## K2BaUTe4 (space group P2/m)
HSE06 hybrid DFT results
theoretical smallest direct band-gap energy Eg,dir: 1.89 eV

## SrCuGa (space group P213)
r2SCAN meta-GGA results
formation energy per atom: -0.34 eV per atom

## Li8Sb2Po (space group Immm), 121Sb Mössbauer spectrum
r2SCAN meta-GGA results
isomeric shift of Sb referred to InSb: 1.97 mm/s
electric quadrupole interaction parameter eQV_zz for antimony: 1.89 mm/s
principal component of the electric field gradient at the antimony site: -4.31 ×10²¹ V/m²
ηQ(Sb): 0.83

## TaCu (space group Pmmn)
r2SCAN meta-GGA results
400–700 nm absorption cross section per volume of a sphere in water in the small-particle limit: 9.7 μm²/μm³
700–1350 nm absorption cross section per volume of a sphere in water in the small-particle limit: 4.3 μm²/μm³

## Y5Pd2In (space group I4/mcm)
r2SCAN meta-GGA results
principal component of the electric field gradient at the palladium site: -6.24 ×10²¹ V/m²
ηQ(Pd): 0.08
Pd NQCC (absolute value): 99.6 MHz
highest nuclear quadrupole resonance frequency of palladium: 29.8 MHz
principal component of the electric field gradient at the indium site: -3.98 ×10²¹ V/m²
ηQ(In): 0.00

## Cu2Cr3HfSe8 (space group R-3m)
r2SCAN meta-GGA results
plasma frequency ωp: 1.94 eV
RMS Fermi velocity: 3.10 ×10⁵ m/s
electrical resistivity times electron MFP: 42.6 ×10⁻¹⁶ Ω m²
ħω_p,min: 1.89 eV
plasma frequency along the direction where it is highest: 2.02 eV
resistivity–mean free path product along the best axis: 38.1 ×10⁻¹⁶ Ω m²

## Y3Pd4Al7 (space group C2/m)
r2SCAN meta-GGA results
imaginary dielectric function ε2 (interband only) at 3 eV: 8.6
imaginary dielectric function ε2 (interband only) at 5 eV: 7.8

## CsKMg2P2 (space group P4mm)
r²SCAN+rVV10 results
E above hull: 16 meV atom⁻¹
E_coh: 2.87 eV per atom
density: 2.91 g cm⁻³

## Ag5In (space group R32)
r2SCAN meta-GGA results
formation energy per atom: -0.04 eV per atom

## C15H10BrClO3S (space group P-1)
r²SCAN+rVV10 results
electron band mass: 7.80 m0

## Gd2O2(CO3) (gadolinium oxycarbonate) (space group Ama2), 155Gd Mössbauer spectrum
r2SCAN meta-GGA results
Gd Mössbauer isomer shift with respect to a source in SmPd3: 0.56 mm/s
electric quadrupole interaction parameter eQV_zz for gadolinium: -3.08 mm/s
principal component of the electric field gradient at the gadolinium site: -7.00 ×10²¹ V/m²
ηQ(Gd): 0.33

## KHC5O4S2 (space group P21/c)
r²SCAN+rVV10 results
average Bader volume of K: 19.6 Å³
average Bader volume of H: 1.2 Å³
average Bader volume of C: 7.6 Å³
average Bader volume of O: 16.9 Å³
average Bader volume of S: 24.1 Å³

## C26H28O2S4 (space group P-1)
r²SCAN+rVV10 results
E above hull: 137 meV atom⁻¹
E_coh: 4.83 eV per atom
density: 1.49 g cm⁻³

## VMnRh2 (space group P4/mmm)
r2SCAN meta-GGA results
400–700 nm absorption cross section per volume of a sphere in water in the small-particle limit: 8.3 μm²/μm³
700–1350 nm absorption cross section per volume of a sphere in water in the small-particle limit: 3.6 μm²/μm³

## GeAsP (space group C2)
r²SCAN+rVV10 results
As NQCC (absolute value): 98.9 MHz
highest nuclear quadrupole resonance frequency of arsenic: 57.1 MHz
principal component of the electric field gradient at the phosphorus site: -7.14 ×10²¹ V/m²
ηQ(P): 0.61

## Ca3AgAl3Ge2 (space group P-62m)
r2SCAN meta-GGA results
Fermi-level DOS projected onto Ca 3d orbitals (per eV per Ca atom): 0.10
Fermi-level DOS projected onto Ag 4d orbitals (per eV per Ag atom): 0.054
Fermi-level DOS projected onto Al 3p orbitals (per eV per Al atom): 0.14
Fermi-level DOS projected onto Ge 4s orbitals (per eV per Ge atom): 0.036
Fermi-level DOS projected onto Ge 4p orbitals (per eV per Ge atom): 0.14

## ZrTi7Ni5 (space group Imm2)
r2SCAN meta-GGA results
shortest Ti–Ni bond length: 2.46 Å
closest Ti–Ti contact distance: 2.65 Å
shortest Zr–Ti bond length: 2.99 Å

## La3GaN (space group Pm-3m)
r²SCAN+rVV10 results
imaginary dielectric function ε2 (interband only) at 3 eV: 7.1
imaginary dielectric function ε2 (interband only) at 5 eV: 8.6

## Rh2PdZn4 (space group I4/mmm)
r2SCAN meta-GGA results
elastic constant C11: 218 GPa
elastic constant C12: 122 GPa
elastic constant C13: 121 GPa
elastic constant C33: 225 GPa
elastic constant C44: 90.6 GPa
elastic constant C66: 90.8 GPa

## K3NaNp2S6 (space group C2/m)
r²SCAN+rVV10 results
maximum integrated spin magnetization within an atomic sphere: 2.94 μB

## NbP4S10Cl5 (space group P-1)
r²SCAN+rVV10 results
electron effective mass along a direction 15° from [001]: 45 m0

## Fe3Ir (space group Fm-3m)
r2SCAN meta-GGA results
volume scaling exponent of the magnetic moment: 0.37
bulk modulus B: 222 GPa

## Fr3Cd2Cl7 (space group I4/mmm)
r²SCAN+rVV10 results
E above hull: 0.0 meV atom⁻¹
density: 4.97 g cm⁻³
formation enthalpy with spin-orbit coupling: -1.915 eV per atom

## GdCu4Au (space group F-43m)
r2SCAN meta-GGA results
bare intraband plasma frequency ħω_p: 3.83 eV
energy of the lowest plasmon mode: 10.35 eV
opaque-surface solar absorptance α_sol: 40 %
T_vis of a 10 nm film: 22 %
⟨ε2^inter⟩ (800–2500 nm): 35

## Ba3LaInSe6 (space group R-3c)
r²SCAN+rVV10 results
V/N: 30.5 Å³/atom

## Y3Rh2Sn3 (space group Cmcm)
r2SCAN meta-GGA results
⟨ε2^inter⟩ (800–2500 nm): 28

## Ra2CoReO6 (space group Fm-3m)
HSE06 hybrid DFT results
theoretical band-gap energy: 1.24 eV

## K3Ce3TiSe8 (space group R-3m)
r²SCAN+rVV10 results
average Bader charge of K: 0.81 e
average Bader charge of Ce: 1.80 e
average Bader charge of Ti: 1.80 e
average Bader charge of Se: -1.20 e

## SrCa3La2Sb2O12 (space group P1)
r2SCAN meta-GGA results
average Bader charge of Sr: 1.62 e
average Bader charge of Ca: 1.59 e
average Bader charge of La: 2.16 e
average Bader charge of Sb: 3.03 e
average Bader charge of O: -1.40 e

## Ca2Rh2B (space group C2/c)
r2SCAN meta-GGA results
DOS at EF: 0.30 per eV per atom

## Ti2CuAl (space group P4/mmm)
r2SCAN meta-GGA results
principal component of the electric field gradient at the titanium site: -1.14 ×10²¹ V/m²
ηQ(Ti): 0.76
Ti NQCC (absolute value): 6.79 MHz
highest nuclear quadrupole resonance frequency of titanium: 1.36 MHz
principal component of the electric field gradient at the copper site: -4.06 ×10²¹ V/m²
ηQ(Cu): 0.00

## ZrVRu (space group Imma)
r2SCAN meta-GGA results
⟨ε2^inter⟩ (800–2500 nm): 45